amorphous In-Ga-Zn oxide (In:Ga:Zn = 2:1:2), In atom (with a share of the trapped electrons; neighbours O at 2.14, 2.18, 2.33 and 2.60 Å; nearest metal In at 2.81 Å; 4.12 Å from the defect) at interstitial H (charge -1; as a hydroxyl; nearest metals Zn at 2.3 Å, Zn at 2.4 Å, In at 2.5 Å, In at 2.7 Å and In at 3.3 Å) by DFT (r2SCAN) (remark: not checked against measurements; a learned potential made the glass; metals trap two of the electrons, and in HSE06 such forms are almost never as stable as charge +1; includes a lasting rearrangement of the glass; without the cell's charged background, about 0.2 eV higher per unit of positive charge; with the core hole its sign may differ) => initial-state In 1s binding-energy shift (relative to its element's mean in the defect-free film) 0.33 eV, initial-state In 1s binding-energy shift (relative to the same atom without the defect) 0.14 eV
InGaZnO$_{4}$ quenched into the amorphous state at 3 K ps⁻¹, In atom (with a share of the trapped electrons; neighbours O at 2.12, 2.23, 2.25 and 2.41 Å; nearest metal Zn at 2.58 Å; 1.67 Å from the defect) at an O vacancy (charge 0; the missing O was bonded to 1 In, 1 Ga and 1 Zn; nearest metals In at 1.7 Å, Zn at 2.0 Å, Ga at 2.1 Å, Zn at 2.8 Å and Ga at 3.1 Å) by DFT (r2SCAN) (remark: not checked against measurements; a learned potential made the glass; it may ionize in a larger cell; with the core hole its sign may differ) => initial-state In 1s binding-energy shift (relative to its element's mean in the defect-free film) 0.08 eV, initial-state In 1s binding-energy shift (relative to the same atom without the defect) -0.35 eV
amorphous InGaZnO_x (In/Ga/Zn molar ratio 4/2/3), In atom (bonded to 5 O; 3.95 Å from the defect) at interstitial H (charge -1; as H on metal; nearest metals In at 1.7 Å, In at 2.4 Å, In at 3.1 Å, Zn at 3.3 Å and Zn at 3.6 Å) by DFT (r2SCAN) (remark: not checked against measurements; a learned potential made the glass; usually not the lowest form at this charge; without the cell's charged background, about 0.2 eV higher per unit of positive charge; with the core hole its sign may differ) => initial-state In 1s binding-energy shift (relative to its element's mean in the defect-free film) 0.21 eV, initial-state In 1s binding-energy shift (relative to the same atom without the defect) -0.04 eV
amorphous InGaZnO_x (In/Ga/Zn molar ratio 10/1/1), In atom (bonded to 6 O; 3.65 Å from the defect) at an O vacancy (charge 0; the missing O was bonded to 4 In; nearest metals In at 1.9 Å, In at 2.1 Å, In at 2.3 Å, In at 2.3 Å and In at 3.4 Å) by DFT (r2SCAN) (remark: not checked against measurements; a learned potential made the glass; with the core hole its sign may differ) => initial-state In 1s binding-energy shift (relative to its element's mean in the defect-free film) 0.09 eV, initial-state In 1s binding-energy shift (relative to the same atom without the defect) -0.02 eV
a-In-Zn-O (cation ratio In:Zn = 1:1), In atom (bonded to 4 O and 1 H; to 5 O without the defect; 2.17 Å from the defect) at an O vacancy holding one H (charge +1; as H on metal; the missing O was bonded to 4 In; nearest metals In at 2.1 Å, In at 2.2 Å, In at 2.8 Å, Zn at 3.2 Å and In at 3.2 Å) by DFT (r2SCAN) (remark: not checked against measurements; a learned potential made the glass; includes a lasting rearrangement of the glass; without the cell's charged background, about 0.2 eV higher per unit of positive charge; with the core hole its sign may differ) => initial-state In 1s binding-energy shift (relative to its element's mean in the defect-free film) 0.59 eV, initial-state In 1s binding-energy shift (relative to the same atom without the defect) 0.25 eV
amorphous InGaZnO_x (In/Ga/Zn molar ratio 2/1/1), In atom (bonded to 6 O; 2.87 Å from the defect) at interstitial H (charge +1; as a hydroxyl; nearest metals In at 2.6 Å, Ga at 2.6 Å, In at 2.7 Å, Ga at 2.8 Å and In at 2.8 Å) by DFT (r2SCAN) (remark: not checked against measurements; a learned potential made the glass; without the cell's charged background, about 0.2 eV higher per unit of positive charge; with the core hole its sign may differ) => initial-state In 1s binding-energy shift (relative to its element's mean in the defect-free film) 0.21 eV, initial-state In 1s binding-energy shift (relative to the same atom without the defect) 0.29 eV
amorphous InGaZnO_x (In/Ga/Zn molar ratio 3/1/2), In atom (bonded to 5 O; to 6 O without the defect; 3.77 Å from the defect) at interstitial H (charge +1; as a hydroxyl; nearest metals Zn at 2.4 Å, In at 2.5 Å, Ga at 2.6 Å, Ga at 2.9 Å and In at 2.9 Å) by DFT (r2SCAN) (remark: not checked against measurements; a learned potential made the glass; includes a lasting rearrangement of the glass; without the cell's charged background, about 0.2 eV higher per unit of positive charge; with the core hole its sign may differ) => initial-state In 1s binding-energy shift (relative to its element's mean in the defect-free film) -0.28 eV, initial-state In 1s binding-energy shift (relative to the same atom without the defect) 0.02 eV
amorphous form of In$_{2}$O$_{3}$, In atom (bonded to 5 O; 3.32 Å from the defect) at interstitial H (charge +1; as a hydroxyl; nearest metals In at 2.7 Å, In at 2.7 Å, In at 2.8 Å, In at 3.1 Å and In at 3.3 Å) by DFT (r2SCAN) (remark: not checked against measurements; a learned potential made the glass; includes a lasting rearrangement of the glass; without the cell's charged background, about 0.2 eV higher per unit of positive charge; with the core hole its sign may differ) => initial-state In 1s binding-energy shift (relative to its element's mean in the defect-free film) -0.16 eV, initial-state In 1s binding-energy shift (relative to the same atom without the defect) -0.19 eV